Computed values

compound & symmetry & case & theory & remark & result \\
\hline
(010)-oriented orthorhombic NiPtSi$_{2}$ surface & Pmc2$_{1}$ & 11.6 Å thin film & GGA-PBE & - & WF 4.68 eV \\
orthorhombic Pb$_{4}$AuPd$_{3}$Na$_{4}$ & C222 & - & PET-OMat-S (machine-learned potential) & - & bulk modulus B 43 GPa \\
(100)-oriented tetragonal PtSrGe$_{3}$ surface & I4mm & 6.7 Å thin film & r²SCAN & - & WF 3.96 eV \\
(100)-oriented alpha-diplatinum silicide surface & - & 9.8 Å thin film & LDA & doubtful & DOS within ~0.2 eV of E$_{F}$ 0.429 states/eV per atom \\
BiSbS3 & - & sheet & PET-MAD-S 1.6 (machine-learned potential) & - & frequency of the highest optical mode at Γ in the computed cell 327.9 cm⁻¹; ΔE$_{mix}$ vs. isostructural 2D Sb$_{2}$S$_{3}$ and 2D Bi$_{2}$S$_{3}$ 7.558 meV/atom \\
(11$\bar{2}$0)-oriented rhombohedral ordered Sr$_{0.25}$Ca$_{0.75}$O surface & R$\bar{3}$m & 8.6 Å thin film & GGA-PBE & - & calculated bandgap energy 2.03 eV \\
monoclinic AlIn$_{2}$Cu$_{3}$O$_{6}$ & C2/m & - & GGA-PBE & - & unit cell dimension a 15.00 angstrom; unit-cell parameter b 3.169 angstrom; cell parameter along the c axis 6.803 angstrom; D$_{calc}$ 5.889 g/cc; avg. NN distance r$_{NN}$ 1.918 angstrom; angle β between the conventional lattice vectors a and c 108.6 ° \\
monoclinic ordered CdBiO$_{2}$Br$_{0.5}$Cl$_{0.5}$ & Pm & - & PBE+D3(BJ) & - & hole effective mass (harmonic mean over directions) 2.112 m0; arithmetic mean of the Voigt and Reuss shear moduli 17.70 GPa; E$_{Hill}$ 46.89 GPa; frequency of the highest optical mode at Γ in the computed cell 531.2 cm⁻¹; mixing energy relative to CdBiO$_{2}$Cl and CdBiO$_{2}$Br in the P21/m structure 1.205 meV/atom; Poisson's ratio from the Hill-averaged bulk and shear moduli 0.325 \\